First-principles data

According to AM05, a neutral Al interstitial in SrAl2P2 (space group P63/mmc) (40-atom cell, from the pure elements) (remark: doubtful: it includes the strain energy of another functional's geometry) has a formation energy E_f of 1.43 eV.

At the r2SCAN+SOC level, a (100)-oriented surface of tetragonal SrPd2Si2 (space group I4/mmm) (d_slab = 6.4 Å) (remark: doubtful: it includes the strain energy of another functional's geometry) shows a surface energy σ of 1.06 J/m².

At the GGA-PBEsol level, the (101) surface of Zr4Cu3 (space group I4/mmm) (12.7 Å film) shows a surface energy σ of 2.15 J/m².

At the GGA-PBEsol level, the neutral point defect v_Al in tetragonal Pt5Al (space group P4/mmm) (54-site supercell) shows a D(E) averaged from about 0.4 eV below to about 0.4 eV above E_F of 1.030 states/eV per atom.

According to GGA-PBEsol, a (010)-oriented surface of orthorhombic Ag2SnSe3 (space group Cmc2_1) (d_slab = 11.0 Å) has a surface energy σ of 0.22 J/m².

According to r²SCAN, a (11-20)-oriented surface of trigonal CdZn3Se3Te (space group P3m1) (d_slab = 4.1 Å) has an EA of 3.13 eV.

According to GGA-PBEsol, a (110)-oriented slab of TiVO4 (~14 Å thick ({112} of the parent tetragonal lattice)) has a net magnetic moment μ of 0.16 μB/atom.

According to GGA-PBEsol, cubic Mg15CuPb8 (space group F-43m) has an a-axis lattice constant of 13.57 Å.